Cd₂HgZn₂Se₅ (space group R3m)
functional: Stillinger-Weber (force field)
lowest Γ-point phonon frequency excluding acoustic modes (imaginary reported as negative): 34.77 1/cm

FePd3Cu (space group Cmcm)
functional: EAM (force field)
lowest Γ-point phonon frequency excluding acoustic modes (imaginary reported as negative): 86.95 1/cm

CaCo₂BP (space group I4mm)
functional: GGA-PBEsol
lowest Γ-point phonon frequency excluding acoustic modes (imaginary reported as negative): 189.2 1/cm

NbV₆Mo₂ (space group C2/m)
functional: PET-MAD-S 1.6 (machine-learned potential)
lowest Γ-point phonon frequency excluding acoustic modes (imaginary reported as negative): 100.6 1/cm

TaNbVW (space group F-43m)
functional: GGA-PBEsol
lowest Γ-point phonon frequency excluding acoustic modes (imaginary reported as negative): 171.0 1/cm

LaRhPdGa₂ (space group P4/nmm)
functional: PET-OMat-S (machine-learned potential)
lowest Γ-point phonon frequency excluding acoustic modes (imaginary reported as negative): 50.02 1/cm

TaNbSi (space group Fmmm)
functional: PET-MAD-S 1.6 (machine-learned potential)
lowest Γ-point phonon frequency excluding acoustic modes (imaginary reported as negative): 125.0 1/cm

LaAu₃Ge (space group Cm)
functional: GGA-PBEsol
lowest Γ-point phonon frequency excluding acoustic modes (imaginary reported as negative): 38.74 1/cm

BaSrGe₂ (space group Pmc2₁)
functional: PET-MAD-S 1.6 (machine-learned potential)
lowest Γ-point phonon frequency excluding acoustic modes (imaginary reported as negative): 59.26 1/cm

TiNb₂Cu (space group P4mm)
functional: GGA-PBEsol
lowest Γ-point phonon frequency excluding acoustic modes (imaginary reported as negative): 129.5 1/cm

CdZn₄S₂Te₃ (space group Cm)
functional: Stillinger-Weber (force field)
lowest Γ-point phonon frequency excluding acoustic modes (imaginary reported as negative): 72.66 1/cm

SrMgPt₂Si₂ (space group P-3m1)
functional: GGA-PBEsol
lowest Γ-point phonon frequency excluding acoustic modes (imaginary reported as negative): 72.56 1/cm

TaRuRhGe (space group I-4m2)
functional: GGA-PBEsol
lowest Γ-point phonon frequency excluding acoustic modes (imaginary reported as negative): 108.8 1/cm

Ti₃AgTe₆ (space group R-3)
functional: PET-OMAD-S (machine-learned potential)
lowest Γ-point phonon frequency excluding acoustic modes (imaginary reported as negative): 54.78 1/cm

Nb₂Co₃Zn₂ (space group R-3m)
functional: MACE-MPA-0 (machine-learned potential)
lowest Γ-point phonon frequency excluding acoustic modes (imaginary reported as negative): 106.9 1/cm

Nb4ZnSi (space group P4/mcc)
functional: GGA-PBEsol
lowest Γ-point phonon frequency excluding acoustic modes (imaginary reported as negative): 125.7 1/cm

InGaBSb₃ (space group Imm2)
functional: PET-MAD-S 1.6 (machine-learned potential)
lowest Γ-point phonon frequency excluding acoustic modes (imaginary reported as negative): 47.02 1/cm

CrSnO₄ (space group I-4m2)
functional: GGA-PBEsol
lowest Γ-point phonon frequency excluding acoustic modes (imaginary reported as negative): 50.53 1/cm

Mg2VI6 (space group C2/m)
functional: MACE-MPA-0+D3(BJ) (machine-learned potential)
lowest Γ-point phonon frequency excluding acoustic modes (imaginary reported as negative): 44.65 1/cm

PdAuNiSn₂ (space group P3m1)
functional: PET-OMat-S (machine-learned potential)
lowest Γ-point phonon frequency excluding acoustic modes (imaginary reported as negative): 55.46 1/cm

Pd₆AlSn₂ (space group P-62m)
functional: SevenNet-0 (machine-learned potential)
remark: doubtful: it relaxed to a cell whose proportions differ from the given one's by over 8%
lowest Γ-point phonon frequency excluding acoustic modes (imaginary reported as negative): 55.38 1/cm

La₅YSb₆ (space group C2/m)
functional: GGA-PBEsol
lowest Γ-point phonon frequency excluding acoustic modes (imaginary reported as negative): 66.97 1/cm

NaAgC₂ (space group P4/mmm)
functional: PET-OMAD-S (machine-learned potential)
lowest Γ-point phonon frequency excluding acoustic modes (imaginary reported as negative): 82.65 1/cm

MnCo3Al4 (space group P4/mmm)
functional: GGA-PBEsol
lowest Γ-point phonon frequency excluding acoustic modes (imaginary reported as negative): 132.9 1/cm

Cd₄HgS₄Te (space group Cm)
functional: GGA-PBEsol
lowest Γ-point phonon frequency excluding acoustic modes (imaginary reported as negative): 21.65 1/cm

Sc₂FeAg (space group P4/mmm)
functional: DFT-LDA
lowest Γ-point phonon frequency excluding acoustic modes (imaginary reported as negative): 112.3 1/cm

YMoN₃ (space group Ama2)
functional: GGA-PBEsol
lowest Γ-point phonon frequency excluding acoustic modes (imaginary reported as negative): 74.50 1/cm

Bi₃Se₃O (space group P6₃/m)
functional: GGA-PBEsol
lowest Γ-point phonon frequency excluding acoustic modes (imaginary reported as negative): 23.17 1/cm

Hf₃CoGa₃ (space group C2/m)
functional: PET-OMat-S (machine-learned potential)
lowest Γ-point phonon frequency excluding acoustic modes (imaginary reported as negative): 57.15 1/cm

Mg₃SnSe₄ (space group I-42m)
functional: GGA-PBEsol
lowest Γ-point phonon frequency excluding acoustic modes (imaginary reported as negative): 45.05 1/cm

RhPd₄Zn₅ (space group P4/mmm)
functional: PET-OMAD-S (machine-learned potential)
lowest Γ-point phonon frequency excluding acoustic modes (imaginary reported as negative): 62.77 1/cm

SrCuZn₂Ga (space group Imm2)
functional: GGA-PBEsol
lowest Γ-point phonon frequency excluding acoustic modes (imaginary reported as negative): 78.43 1/cm